Computed values

formula	symmetry	functional	electron density of states mass [m_e]	effective density of conduction states at 300 K [per cm³]	distance to the next conduction band [eV]	hole mass [m_e]	hole density of states mass [m_e]	effective density of valence states at 300 K [per cm³]
C4H4O5N	P-1, no. 2	r2SCAN+rVV10	9.7	7.6e+20	0.73	8.4	13	1.1e+21
Cs3TbY2S6	C2/m, no. 12	r2SCAN+rVV10	1.2	3.2e+19	0.57	1.0	1.9	6.8e+19